Calculated properties

Calculations on the gas-phase reaction YI3 + NH3 → YI2(NH2) + HI with PBE0-D3(BJ) (remark: not checked against measurements) yield a heat of reaction at 298 K (ΔH, negative if exothermic) of 100.4 kJ mol⁻¹ and a reaction entropy at 298 K and 1 bar of 12 J/(mol K). With r2SCAN+rVV10, we obtain for (Ca, V)-codoped w-AlN with Ca on 4.17% and V on 2.08% of cation sites (zero stress, single Al45Ca2VN48 SQS, lowest-energy unconstrained switching path found, 48 f.u. reversed) (remark: not checked against measurements) a transition-state energy for polarization switching, relative to the initial polar state of 85.6 meV per formula unit.